zinc-blende CdS in F-43m, P on S's site
functional: r2SCAN
number of unpaired spins in charge state +2: 1
number of unpaired spins in charge state +1: 0.0
number of unpaired spins in charge state 0: 1
number of unpaired spins in charge state -1: 0.0
m_loc(P), q = +2, PAW-sphere projection: 0.26 μB

wurtzite beryllium oxide, point defect Ruᵢ
functional: r2SCAN
remark: the spin is unsure; a lower state may be missing
number of unpaired spins in charge state -1: 1
number of unpaired spins in charge state -2: 0.0
number of unpaired spins in charge state -4: 0.0
m_loc(Ru), q = +5, PAW-sphere projection: 1.95 μB
m_loc(Ru), q = +4, PAW-sphere projection: 1.40 μB
m_loc(Ru), q = +3, PAW-sphere projection: 0.78 μB

magnesium aluminate spinel in Fd-3m, #227, point defect B_O
functional: r2SCAN
remark: the spin is unsure
number of unpaired spins in charge state -2: 1
number of unpaired spins in charge state -3: 0.0

cubic zinc telluride in F-43m, #216, point defect Pᵢ
functional: r2SCAN+rVV10
remark: a lower state may be missing
number of unpaired spins in charge state +1: 0.0
number of unpaired spins in charge state 0: 1
number of unpaired spins in charge state -1: 0.0

ferroelectric LiNbO3 in R3c, Mo on Nb's site
functional: r2SCAN
remark: the spin is unsure
number of unpaired spins in charge state +1: 0.0
number of unpaired spins in charge state 0: 1
number of unpaired spins in charge state -1: 2
number of unpaired spins in charge state -2: 3
m_loc(Mo), q = 0, PAW-sphere projection: 0.73 μB
m_loc(Mo), q = -1, PAW-sphere projection: 1.42 μB

cristobalite-like germanium diselenide in I-42d, #122, point defect Ta_Ge
functional: r2SCAN+rVV10
remark: the spin is unsure
number of unpaired spins in charge state +1: 0.0
number of unpaired spins in charge state 0: 1
number of unpaired spins in charge state -1: 0.0
number of unpaired spins in charge state -2: 1
m_loc(Ta), q = 0, PAW-sphere projection: 0.50 μB
m_loc(Ta), q = -2, PAW-sphere projection: 0.46 μB

orthorhombic tantalum(V) nitride in Cmcm, #63, point defect Moᵢ
functional: r2SCAN
remark: the spin is unsure; a lower state may be missing
number of unpaired spins in charge state +6: 0.0
number of unpaired spins in charge state +5: 1
number of unpaired spins in charge state +4: 2
number of unpaired spins in charge state +2: 0.0
number of unpaired spins in charge state 0: 0.0
m_loc(Mo), q = +5, PAW-sphere projection: 0.79 μB

2H-molybdenum diselenide, point defect Bᵢ
functional: r2SCAN+rVV10
remark: the spin is unsure; a lower state may be missing
number of unpaired spins in charge state +1: 0.0
number of unpaired spins in charge state 0: 1
number of unpaired spins in charge state -1: 0.0
m_loc(B), q = 0, PAW-sphere projection: 0.04 μB

GaAl7N8 in Cm, interstitial Mo, an ordered alloy
functional: r2SCAN
remark: the spin is unsure; a lower state may be missing
number of unpaired spins in charge state +3: 3
number of unpaired spins in charge state +2: 2
number of unpaired spins in charge state +1: 1
number of unpaired spins in charge state 0: 0.0
number of unpaired spins in charge state -1: 1
number of unpaired spins in charge state -2: 0.0

ZnInGaO4 in R3m, interstitial Fe
functional: r2SCAN
remark: a lower state may be missing; the guest may have taken a host atom's site
number of unpaired spins in charge state +3: 5
m_loc(Fe), q = +3, PAW-sphere projection: 4.03 μB

monoclinic ScAl₇N₈ in Cm, #8, point defect Co_Sc, ordered phase of the alloy
functional: r2SCAN
number of unpaired spins in charge state +2: 0.0
number of unpaired spins in charge state 0: 4
number of unpaired spins in charge state -1: 3
m_loc(Co), q = 0, PAW-sphere projection: 2.85 μB
m_loc(Co), q = -1, PAW-sphere projection: 2.46 μB

silicon-I, point defect S_Si
functional: r2SCAN
number of unpaired spins in charge state +2: 0.0
number of unpaired spins in charge state +1: 1
number of unpaired spins in charge state 0: 0.0
m_loc(S), q = +1, PAW-sphere projection: 0.07 μB

h-boron nitride, point defect Niᵢ
functional: r2SCAN+rVV10
remark: a lower state may be missing
number of unpaired spins in charge state +2: 2
number of unpaired spins in charge state +1: 1
number of unpaired spins in charge state 0: 0.0
number of unpaired spins in charge state -2: 0.0
m_loc(Ni), q = +2, PAW-sphere projection: 1.43 μB
m_loc(Ni), q = +1, PAW-sphere projection: 0.88 μB

alpha-GeTe in R3m, interstitial Si
functional: r2SCAN+rVV10
remark: the spin is unsure; a lower state may be missing
number of unpaired spins in charge state +1: 1
number of unpaired spins in charge state -1: 1
number of unpaired spins in charge state -2: 0.0

α-alumina in R-3c, #167, point defect Se_O
functional: r2SCAN
number of unpaired spins in charge state +6: 0.0
number of unpaired spins in charge state +5: 1
number of unpaired spins in charge state +4: 0.0
number of unpaired spins in charge state +2: 0.0
number of unpaired spins in charge state +1: 1
number of unpaired spins in charge state 0: 0.0

triclinic HZO in P-1, #2, point defect Wᵢ, ordered phase of the alloy
functional: r2SCAN
remark: the spin is unsure; a lower state may be missing
number of unpaired spins in charge state +6: 0.0
number of unpaired spins in charge state +5: 1
number of unpaired spins in charge state +3: 1
number of unpaired spins in charge state +2: 0.0
number of unpaired spins in charge state +1: 1
number of unpaired spins in charge state 0: 0.0

Cu2O in Pn-3m, interstitial Ti
functional: r2SCAN
remark: the spin is unsure; a lower state may be missing
number of unpaired spins in charge state +3: 1
number of unpaired spins in charge state +2: 0.0
m_loc(Ti), q = +3, PAW-sphere projection: 0.46 μB

cubic gallium phosphide, point defect Siᵢ
functional: r2SCAN
remark: the spin is unsure; a lower state may be missing; the guest may have taken a host atom's site
number of unpaired spins in charge state 0: 0.0
number of unpaired spins in charge state -1: 1
number of unpaired spins in charge state -2: 0.0
m_loc(Si), q = -1, PAW-sphere projection: 0.02 μB

monoclinic InAl₇N₈ in Cm, #8, point defect Zn_Al, alloy with ordered site occupancy, 4b crystallographic site with 4 adjacent nitrogen atoms, 1.90 Å away on average
functional: r2SCAN
number of unpaired spins in charge state 0: 1
number of unpaired spins in charge state -1: 0.0

rutile titanium dioxide, point defect In_Ti
functional: r2SCAN
number of unpaired spins in charge state 0: 1
number of unpaired spins in charge state -1: 0.0

wurtzite zinc oxide, point defect Pᵢ
functional: r2SCAN
remark: a lower state may be missing; the spin is unsure; the guest may have taken a host atom's site
number of unpaired spins in charge state +5: 0.0
number of unpaired spins in charge state +4: 1
m_loc(P), q = +4, PAW-sphere projection: 0.00 μB

rutile magnesium fluoride, point defect W_Mg
functional: r2SCAN
remark: the spin is unsure
number of unpaired spins in charge state +4: 0.0
number of unpaired spins in charge state +3: 1
number of unpaired spins in charge state +2: 2
number of unpaired spins in charge state +1: 3
number of unpaired spins in charge state 0: 2
number of unpaired spins in charge state -2: 4

cubic yttrium oxide, point defect La_Y, substitutional site 8a, coordination number 6 with O ligands, mean bond length at the site 2.28 Å
functional: r2SCAN
number of unpaired spins in charge state 0: 0.0
number of unpaired spins in charge state -1: 1
m_loc(La), q = -1, PAW-sphere projection: 0.12 μB

low quartz (silica), point defect Cᵢ
functional: r2SCAN
remark: the spin is unsure; a lower state may be missing
number of unpaired spins in charge state +4: 0.0
number of unpaired spins in charge state +2: 0.0
number of unpaired spins in charge state 0: 0.0
number of unpaired spins in charge state -1: 1
number of unpaired spins in charge state -2: 0.0
m_loc(C), q = -1, PAW-sphere projection: 0.31 μB